Computed values

formula; system; functional; remark; energy of molecular adsorption, with negative values meaning bound [eV]
Si(100)-(2×1), with one H on each dimer atom; pyridine adsorbed, 1.18 nm² cell; r2SCAN+rVV10; not checked against measurements; -0.30
amorphous HfO2 with a surface F density of 6.7 nm⁻²; butanethiol adsorbed, 1.19 nm² supercell; HSE06-D3(BJ)//r2SCAN+rVV10; "not checked against measurements; includes a rearrangement of the surface; one patch of a glass that a learned potential made; the slab has a lower form"; -1.51
amorphous Ta2O5 with 4.7 OH per nm²; tetrakis(ethylmethylamido)hafnium adsorbed, 1.27 nm² cell; r2SCAN+rVV10; "not checked against measurements; crowded by its periodic images; one patch of a glass that a learned potential made; the slab has a lower form"; -2.12
bare Ru(0001); "tetrakis(ethylmethylamido)hafnium adsorbed on a full inhibitor layer of acetylacetone (enol) (bound by Hacac → C5H7O2* + ½ H2; 2.5 per nm²), less one molecule per cell,, 1.57 nm² cell"; rev-vdW-DF2//r2SCAN+rVV10; not checked against measurements; -1.12
clean TiN(100) surface; 1,3-dimethylimidazol-2-ylidene adsorbed, 1.16 nm² supercell; rev-vdW-DF2//r2SCAN+rVV10; not checked against measurements; -1.41
amorphous Si3N4 film surface with NH2 and NH site densities of 4.3 and 4.3 nm⁻², respectively; TiI4 adsorbed, 1.16 nm² supercell; r2SCAN+rVV10; "not checked against measurements; one patch of a glass that a learned potential made; the slab has a lower form"; -1.28
SiOCH, modeled as methylated amorphous SiO2 with 2.8 Si-CH3 and 1.4 OH per nm²; triisobutylaluminium adsorbed, 1.45 nm² supercell; rev-vdW-DF2//r2SCAN+rVV10; "not checked against measurements; crowded by its periodic images; one patch of a glass that a learned potential made; the slab may have a lower form"; -1.16
clean Mo(110) surface; benzenethiol adsorbed, 1.12 nm² supercell; r2SCAN+rVV10; -; -3.80